Relaxed structures from a DFT study of the etch step (*Si)2(*SiCl)SiCl + Cl(g) → (*Si)(*SiCl)SiCl2 + *Si (Cl• breaking the Si-Si back bond; doped with P; P in place of a subsurface Si, two bonds from the site) on Si(100)-(2×1), with one Cl on each dimer atom

They can include metastable forms and reference structures, such as a clean host or a free molecule. Learned potentials proposed many of the starting structures, and made any amorphous part.

A slab (Cl9H16PSi55), relaxed in r2SCAN+rVV10 with the first 32 atoms held:
81
Lattice="10.8715 0 0 0 10.8715 0 0 0 25" pbc="T T F"
H 0.805 0.805 6.004
H 6.24 0.804 6
H 1.913 1.913 6.004
H 7.35 1.914 6
H 3.523 3.523 6.004
H 8.958 3.522 6
H 4.63 4.63 6.004
H 10.068 4.632 6
H 0.804 6.24 6
H 6.241 6.241 6.004
H 1.914 7.35 6
H 7.348 7.348 6.004
H 3.522 8.958 6
H 8.959 8.959 6.004
H 4.632 10.068 6
H 10.066 10.066 6.004
Si 0 0 6.927
Si 5.436 0 6.927
Si 2.718 2.718 6.927
Si 8.154 2.718 6.927
Si 0 5.436 6.927
Si 5.436 5.436 6.927
Si 2.718 8.154 6.927
Si 8.154 8.154 6.927
Si 4.077 1.359 8.286
Si 9.513 1.359 8.286
Si 1.359 4.077 8.286
Si 6.795 4.077 8.286
Si 4.077 6.795 8.286
Si 9.513 6.795 8.286
Si 1.359 9.513 8.286
Si 6.795 9.513 8.286
Si 8.139 0.015 9.638
Si 10.86 2.732 9.64
Si 8.181 5.397 9.642
Si 2.702 5.463 9.643
Si 0.021 8.128 9.638
Si 5.401 8.173 9.64
Si 2.724 10.868 9.649
Si 5.46 2.707 9.65
Si 4.041 4.053 10.947
Si 6.801 6.795 10.913
Si 9.509 9.498 10.922
Si 1.388 1.409 10.958
Si 6.803 1.36 11.058
Si 9.546 4.087 11.067
Si 1.339 6.77 11.066
Si 4.063 9.513 11.059
Si 0.006 0.005 12.236
P 5.433 5.433 12.185
Si 8.165 8.13 12.275
Si 5.422 0.012 12.427
Si 8.174 2.733 12.432
Si 2.611 2.847 12.376
Si 2.706 8.125 12.433
Si 0.001 5.434 12.501
Si 3.986 1.424 13.641
Si 9.585 1.307 13.725
Si 6.721 4.175 13.653
Si 4.153 6.682 13.665
Si 6.848 9.478 13.663
Si 1.293 9.553 13.716
Si 9.473 6.849 13.793
Si 1.246 4.172 14.102
Si 2.26 0.46 14.904
Si 4.959 3.163 14.854
Si 7.603 5.983 14.917
Si 5.925 7.693 14.857
Si 8.62 10.393 14.904
Si 0.523 2.117 15.012
Si 3.308 4.884 14.972
Si 10.344 8.708 14.957
Cl 0.108 5.328 15.744
Cl 5.602 2.626 16.728
Cl 5.366 8.23 16.756
Cl 2.852 10.826 16.807
Cl 8.042 10.838 16.825
Cl 7.813 5.45 16.885
Cl 3.259 5.463 16.944
Cl 10.795 8.447 16.943
Cl 0.01 2.215 17.003

A slab (Cl9H16PSi55), relaxed in r2SCAN+rVV10 with the first 32 atoms held:
81
Lattice="10.8715 0 0 0 10.8715 0 0 0 25" pbc="T T F"
H 0.805 0.805 6.004
H 6.24 0.804 6
H 1.913 1.913 6.004
H 7.35 1.914 6
H 3.523 3.523 6.004
H 8.958 3.522 6
H 4.63 4.63 6.004
H 10.068 4.632 6
H 0.804 6.24 6
H 6.241 6.241 6.004
H 1.914 7.35 6
H 7.348 7.348 6.004
H 3.522 8.958 6
H 8.959 8.959 6.004
H 4.632 10.068 6
H 10.066 10.066 6.004
Si 0 0 6.927
Si 5.436 0 6.927
Si 2.718 2.718 6.927
Si 8.154 2.718 6.927
Si 0 5.436 6.927
Si 5.436 5.436 6.927
Si 2.718 8.154 6.927
Si 8.154 8.154 6.927
Si 4.077 1.359 8.286
Si 9.513 1.359 8.286
Si 1.359 4.077 8.286
Si 6.795 4.077 8.286
Si 4.077 6.795 8.286
Si 9.513 6.795 8.286
Si 1.359 9.513 8.286
Si 6.795 9.513 8.286
Si 8.133 0.016 9.634
Si 5.459 2.7 9.64
Si 10.855 2.739 9.634
Si 8.171 5.411 9.641
Si 2.704 5.468 9.65
Si 0.03 8.131 9.646
Si 5.404 8.167 9.65
Si 2.741 10.842 9.646
Si 1.364 1.365 10.916
Si 4.12 4.116 10.931
Si 6.756 6.752 10.931
Si 9.507 9.507 10.916
Si 6.782 1.344 11.057
Si 9.527 4.089 11.057
Si 1.382 6.811 11.091
Si 4.061 9.49 11.091
Si 10.855 0.016 12.248
Si 2.724 2.747 12.232
Si 8.124 8.147 12.233
P 5.352 5.519 12.26
Si 8.129 2.741 12.405
Si 0.008 5.459 12.459
Si 2.702 8.17 12.536
Si 5.412 10.863 12.459
Si 6.674 4.197 13.572
Si 9.535 1.335 13.681
Si 3.984 1.415 13.699
Si 1.421 4.034 13.709
Si 9.456 6.886 13.7
Si 6.837 9.45 13.709
Si 1.259 9.611 13.775
Si 3.837 7.035 14.331
Si 4.957 3.208 14.845
Si 7.664 5.913 14.846
Si 2.165 0.577 14.95
Si 0.446 2.26 14.899
Si 8.611 10.424 14.9
Si 3.219 4.847 15
Si 6.025 7.652 15
Si 10.294 8.705 14.951
Cl 2.824 8.051 15.908
Cl 5.627 2.699 16.718
Cl 8.171 5.245 16.72
Cl 8.136 0.11 16.82
Cl 10.761 2.737 16.818
Cl 2.642 0.327 16.935
Cl 10.545 8.227 16.935
Cl 2.741 4.884 17.005
Cl 5.992 8.129 17.004
